When a neutral In vacancy in Al3In (space group I4/mmm) (36-atom cell) is calculated with PBEsol, the near-Fermi-level density of states (DOS, window half-width ≈ 0.4 eV) is 0.450 states/eV per atom.
When Mg3Zn2O5 (magnesium zinc oxide) (space group C2/m) is calculated with rigid-ion Morse (force field), the min. optical phonon freq. at Γ (imag. as negative) is 147.2 cm-1.
We ran PET-OMat-S (machine-learned potential) on Fe2CoPt3Ni2 intermetallic (space group R3m) and found that its modulus of rigidity (Hill average) is 81.75 GPa, its Young's modulus (Voigt–Reuss–Hill average) is 216.1 GPa, its elastic tensor component C11 is 351.5 GPa, its elastic tensor component C12 is 149.5 GPa, its elastic tensor component C13 is 121.5 GPa and its elastic tensor component C33 is 333.6 GPa.
We ran PBEsol on the (001) surface of SrPtIn2 (space group Cmcm) (8.0 Å film) and found that its work function Φ is 3.50 eV.
We ran Stillinger-Weber (force field) on Hg3 Se1 Te2 (space group I-4m2) and found that its average volume per atom is 31.8 A^3/atom.
When the (111) surface of Ni (space group Fm-3m) (10.0 Å film) is calculated with WC, the magnetic moment per atom is 0.64 μB per atom.
When B2 KI is calculated with r²SCAN+D4, the calculated band gap E_g is 3.94 eV. Measurements on KI (Fm-3m) find a band gap of 6.3 eV (direct).
We ran PBE on a N dopant on a Se site in H1 Se1 Y1 (space group P-6m2) (sublattice concentration 1/8) (remark: doubtful: the moment doesn't fit the electron count, so bands are partly filled on this k-mesh) and found that its total spin magnetic moment of the cell is 0.652 Bohr magnetons and its largest local magnetic moment (spin contribution) is 0.320 Bohr magnetons.
We ran rigid-ion Morse (force field) on the (010) surface of GeSiO4 (space group P21/c) (8.7 Å film) and found that its surface energy per unit area is 1.89 J/m2.
We ran PBE on a sheet of CdI2-type HfS2 (2L) and found that its electron effective mass is 0.41 m₀.
When a Mo dopant on an As site in As1 Lu1 O4 (space group I41/amd) (sublattice concentration 1/8) is calculated with PBEsol (remark: doubtful), the largest local magnetic moment (spin contribution) is 0.395 Bohr magnetons.
When a Bi dopant on a Te site (next to 3 Cd and 1 Mn) in Cd3MnTe4 (cadmium manganese telluride) (space group Pmm2) (sublattice concentration 1/16) is calculated with PBEsol, the total spin magnetic moment of the cell is 1 Bohr magnetons and the largest local magnetic moment (spin contribution) is 4.098 Bohr magnetons.
We ran r²SCAN+D3(BJ)-ATM on a Rh dopant on a Pt site (next to 6 Se) in Pt3 S2 Se4 (space group P-3m1) (sublattice concentration 1/12) (remark: doubtful: it includes the strain energy of another functional's geometry) and found that its ΔE_sub is -0.41 eV.
When a Sb dopant on a Si site (next to 4 Sn) in Ge1 Si2 Sn1 (space group Pmm2) (sublattice concentration 1/12) is calculated with PET-OMat-S (machine-learned potential), the ΔE_sub is 0.32 eV.
When a sheet of B1 N1 (space group P-6m2) (number of layers: 1) is calculated with revPBE, the ionisation energy is 5.73 eV.
When a L11 NiCu(11-20) slab (space group R-3m) (thickness t = 7.4 Å) is calculated with PBEsol, the average nearest-neighbour interatomic distance is 2.394 angstrom, the film thickness t from the outermost nuclear positions is 6.138 angstrom and the closest atom–atom distance is 2.337 angstrom.
When a (1 1 0) slab of FeCoPd2 intermetallic (space group Pmmm) (thickness t = 6.6 Å) is calculated with PW91, the near-Fermi-level density of states (DOS, window half-width ≈ 0.2 eV) is 1.018 states/eV per atom, the near-E_F spin polarization is -79.54 % and the largest local magnetic moment (spin contribution) is 3.266 Bohr magnetons.
We ran PET-OMAD-S+D3(BJ) (machine-learned potential) on Sb4 Se1 Te5 (space group Pm) and found that its modulus of rigidity (Hill average) is 21.07 GPa, its Young's modulus (Voigt–Reuss–Hill average) is 55.09 GPa and its Poisson's ratio (Hill) is 0.307.
When a neutral Si vacancy defect (next to 2 Co, 2 Ni and 6 Si) in CoNi3Si8 (cobalt nickel silicide) (space group Cmmm) (pure-element reservoirs, 24-atom supercell) is calculated with PET-OMat-S (machine-learned potential), the defect formation enthalpy ΔH_f is 1.61 eV.
We ran r²SCAN+D3(BJ) on Al2 In4 S3 Se3 (space group Cm) (remark: doubtful: it includes the strain energy of another functional's geometry) and found that its formation energy from the elements is -0.73 eV atom⁻¹.
When a neutral O vacancy defect (site 5 of 8) in MgCd3Zn4O8 (magnesium cadmium zinc oxide) (space group P3m1) (48 atoms per supercell) is calculated with PBE, the average nearest-neighbor outward relaxation at the defect site is -0.120 angstrom and the maximum atomic displacement in the host lattice is 0.500 angstrom.
We ran PBEsol on the (10-10) surface of Hf2S (space group P63/mmc) (8.7 Å film) and found that its near-Fermi-level density of states (DOS, window half-width ≈ 0.2 eV) is 0.906 states/eV per atom.
When Cd substituting for In in In2Ga4P3Sb3 (space group Pmm2) (1 in 4) is calculated with PBE+D3, the near-Fermi-level density of states (DOS, window half-width ≈ 0.4 eV) is 0.104 states/eV per atom.
When neutral interstitial Re in Mo1 Re3 S4 Te4 (space group R3m) (pure-element reservoirs, 48-atom supercell) is calculated with PET-OMAD-S (machine-learned potential), the defect formation enthalpy ΔH_f is 3.95 eV.